DFT results

formula & symmetry & system & functional & remark & result \\
\hline
cobalt ruthenium phosphide (CoRuP2) & P21/m, monoclinic & - & SCAN+rVV10 & - & near-Fermi-level density of states (DOS, window half-width ≈ 0.2 eV) 0.284 states/eV per atom \\
intermetallic ReNiZn4Cd2 & P4/mmm, tetragonal & - & WC & - & near-Fermi-level density of states (DOS, window half-width ≈ 0.2 eV) 0.413 states/eV per atom \\
titanium triselenide & Cmcm, orthorhombic & biaxially strained by -2.4% in the (010) plane & GFN1-xTB (tight binding) & - & near-Fermi-level density of states (DOS, window half-width ≈ 0.2 eV) 0.227 states/eV per atom; total energy per atom referenced to zero strain 9.566 meV per atom; ⟨σ_∥⟩ (tension positive) -4.045 GPa \\
rhodium & Fm-3m, cubic & biaxially strained by -2% in the (110) plane & HSE06 & - & near-Fermi-level density of states (DOS, window half-width ≈ 0.2 eV) 0.857 states/eV per atom; average electron speed at the Fermi level 8.238 10⁵ m/s; total energy per atom referenced to zero strain 20.79 meV per atom; ⟨σ_∥⟩ (tension positive) -12.69 GPa \\
Pt7In & Fm-3m & - & TASK & doubtful & near-Fermi-level density of states (DOS, window half-width ≈ 0.2 eV) 1.003 states/eV per atom \\
Zr3Ru2Si4 & C2/m & - & r²SCAN-L & - & near-Fermi-level density of states (DOS, window half-width ≈ 0.2 eV) 0.491 states/eV per atom \\
lead tin cadmium selenide (PbSnCdSe3) & I4mm, tetragonal & constrained to the PbSnZnSe3 lattice & r²SCAN+SOC & - & near-Fermi-level density of states (DOS, window half-width ≈ 0.2 eV) 0.053 states/eV per atom \\
intermetallic Cu5CoPd3Pt & Pmm2, orthorhombic & - & HSE06 & - & near-Fermi-level density of states (DOS, window half-width ≈ 0.2 eV) 0.291 states/eV per atom; spin polarisation near the Fermi level -10.43 %; maximum atom-resolved spin moment 2.377 μ_B \\